DFT results

According to the learned potential PET-MAD, at its own relaxed structure and not DFT's, Nb3Ba2As3 [#187] has a volume V after geometry optimisation with a machine-learned force field of 25.68 Å³/atom, a formation energy ΔEf with structures relaxed and evaluated by a machine-learned interatomic potential of -0.853 eV/atom and a machine-learned force field energy above the hull of competing phases at MLFF-optimised geometries of 105 meV atom⁻¹.
According to anisotropic Eliashberg theory in PBEsol, NbTi2As [#131] has a superconducting transition temperature from anisotropic Eliashberg theory of 16.8 K.
At the r2SCAN meta-GGA level, ThBaTe2 [#194] shows a mass density of 7.13 g/cm^3, a formation energy ΔEcp relative to the most competing phases of 130 meV atom⁻¹, a cohesion energy of 4.68 eV/atom and a density of states at the Fermi energy of 0.61 per eV per atom.
According to r2SCAN meta-GGA, Ni4H3 [#121] has a highest Γ-point phonon frequency without LO–TO splitting of 1543 cm-1, a minimum optical vibrational frequency of 137 cm-1 and a vibrational frequency of hydrogen moving in phase with its own copies of 1240 cm-1.
At the isotropic Eliashberg theory in PBEsol level, IrAc3 [#164] shows a superconducting critical temperature Tc from the isotropic Eliashberg equations of 0.9 K.
According to r2SCAN+U+rVV10, Cs2HgMnCl6 [Fm-3m] has a conduction-band effective mass of 0.32 m₀.
At the r2SCAN meta-GGA level, VNbO5 [#33] (remark: without LO-TO splitting) shows a highest Γ-point phonon frequency of 1044 cm-1.
According to r2SCAN+rVV10, ScCuSn [P63mc] has a mean atomic volume of 18.8 Å³/atom.
According to a calculation of effective masses (r2SCAN on HSE06's structure, without spin-orbit coupling), rhombohedral lanthanum aluminate has an average hole effective mass (r2SCAN) of 1.80 m₀, a DOS effective mass of electrons mde of 1.32 m₀, an electron effective mass in the lightest direction of 0.84 m₀, a largest principal value of the conduction-band effective mass tensor of 0.86 m₀, a splitting between the lowest and next conduction bands at the conduction band minimum of 0.00 eV and a hole density-of-states effective mass of 5.65 m₀.
At the r2SCAN+rVV10 level, lithium beryllium phosphate [#181] shows a mass density of 2.48 g/cm^3 and a cohesion energy of 5.62 eV/atom.
At the an independent-particle absorption spectrum (r2SCAN, shifted to HSE06's gap) level, delafossite CuGaO2 [R-3m] shows a high-frequency dielectric constant ε∞ in the independent-particle approximation of 4.55, an independent-particle birefringence Δn in the long-wavelength limit of 0.223, a long-wavelength refractive index (IPA) of 2.13, a polarization-dependent absorption edge shift of 0.05 eV and a calculated blueshift of the optical absorption onset from the electronic band gap of 2.00 eV.
At the r2SCAN+rVV10 level, ZnC2H5Cl [Pmn21] shows a total magnetic moment per atom of 0.00 μB/atom.